crystal  space group  system  functional  remark  result  experimental value
MgZn4Se4Te  Imm2  -3.6% biaxial strain in the (001) plane  BLYP  -  calculated E_g 1.21 eV  -
ordered Cs2Cd0.5Zn0.5Si  No. 12  -  MACE-MPA-0 (machine-learned potential)  -  K_0 14 GPa  -
Fe2NiPt  No. 123  -  DFT-PBEsol  -  ΔH_f -0.15 eV atom⁻¹  -
KYbBr3  Pm-3m  -  DFT-HSE06  -  mass density 4.179 g/cm^3; average nearest-neighbor distance 3.054 angstrom; cell length a 5.641 angstrom; average of the 12 shortest interatomic distances from the K site 3.989 angstrom  -
Pt3Pd4  No. 146  -  DFT-r2SCAN  -  mean atomic volume 15.0 A^3/atom  -
Mg4Pt2GaGe  P-6m2  -  DFT-PBEsol  -  power reflection coefficient at 589 nm 56.15 %; real part of the complex refractive index at 589 nm 2.808; k (589 nm) 3.334; k (193 nm) 1.977  -
LaZn2GeC  No. 63  +1.6% (001) biaxial strain  DFT-r2SCAN  -  cell length a 4.013 angstrom; length of lattice vector b 12.36 angstrom; cell parameter along the c axis 7.202 angstrom; mass density 6.589 g/cm^3; average nearest-neighbor distance 2.255 angstrom; shortest bond length from C to its first coordination sphere 1.974 angstrom  -
GeSc4Se7  No. 164  uniaxially strained by +1.5% along [11-20]  M08-HX  -  calculated E_g 3.63 eV  -
B2Al2NP3  No. 156  uniaxially strained by -0.5% along [11-20]  AM05  -  D(E) averaged from about 0.2 eV below to about 0.2 eV above E_F 0.090 states/eV per atom  -
C6H2Br2N2O  No. 19  at p = 4 GPa  HSE06+D3(BJ)  -  calculated direct band gap 2.568 eV; hole conductivity effective mass (directional harmonic mean) 4.996 mₑ  -
BaHfAs2O8  No. 164  keeping the BaHfP2O8 lattice  DFT-r2SCAN  -  electron effective mass 0.50 mₑ  -
C10H8Cl2CuI2N2  No. 2  uniaxially strained by +0.5% along [100]  HSE06+D3(BJ)  doubtful  hole conductivity effective mass (directional harmonic mean) 1.724 mₑ  -
Mg2ZrGeN4  No. 10  -  PET-OMat-S (machine-learned potential)  -  ΔH_f -0.81 eV atom⁻¹  -
BaCa2Al2Ga2  No. 166  -  vdW-DF  -  D(E) averaged from about 0.2 eV below to about 0.2 eV above E_F 0.561 states/eV per atom  -
AgAlO2  P63/mmc  +6.75% shear strain between [0001] and [11-20]  DFT-r2SCAN  -  E(ε) − E(0) 2.903 meV atom⁻¹; tangential stress 1.246 GPa  -
ScAgAlSn  No. 47  -  DFT-HSE06  without LO-TO splitting  highest phonon wavenumber at q = 0 (without LO–TO splitting) 263 cm-1  -
LaFeO3  P4/mbm  -  DFT-PBEsol  -  D(E) averaged from about 0.2 eV below to about 0.2 eV above E_F 0.517 states/eV per atom; spin polarisation of the electronic states near the Fermi level -59.51 %; maximum atom-resolved spin moment 2.409 Bohr magnetons  LaFeO3 (Pnma): ordered moment = 4.6 μB (for Fe)
Y3Tl  Pm-3m  -1.5% biaxial strain in the (111) plane  DFT-r2SCAN  -  cell length a 4.827 angstrom; mass density 6.959 g/cm^3; average nearest-neighbor distance 3.383 angstrom; shortest bond length from Y to its first coordination sphere 3.383 angstrom; largest Y–ligand distance in the first coordination shell 3.443 angstrom; strain perpendicular to the (111) plane 1.081 %  -
CoPd3Ge2Si2  No. 99  -  PET-OMat-S (machine-learned potential)  -  lowest zone-centre optic mode frequency (negative when imaginary) 74.74 cm-1  -
FeCo2Ge  P4/mmm  -1.6% biaxial strain in the (001) plane  TM  -  D(E) averaged from about 0.2 eV below to about 0.2 eV above E_F 0.551 states/eV per atom; ⟨v_F⟩ 3.394 10⁵ m/s; spin polarisation of the electronic states near the Fermi level -28.95 %; maximum atom-resolved spin moment 2.709 Bohr magnetons  -
Ba2TiSnO6  Fm-3m  -  DFT-HSE06  -  mean atomic volume 13.3 A^3/atom  -
BiSnPS6  No. 146  -  DFT-r2SCAN  -  ΔH_f -0.19 eV atom⁻¹  -
FeCo2Te4  C2/m  -  PET-OMat-S (machine-learned potential)  -  K_0 48 GPa  -
CrCdO6I  P-31c  -  DFT-r2SCAN  -  maximum atom-resolved spin moment 2.804 Bohr magnetons; ΔE relative to the P312 configuration -1.794 meV atom⁻¹  -